* ordered Cd0.2Zn0.8S0.4Te0.6 (space group Cm), point defect V_{S}[0] (next to 4 Zn), 30-atom supercell, elemental reference states: r²SCAN defect formation energy 3.21 eV
* Pd4AuCu3 (space group P4/mmm), point defect Zn_{Cu} (site 2 of 3), substituted fraction x = 1/12: vdW-DF-C09 density of states within about 0.4 eV of the Fermi level 0.749 states/eV per atom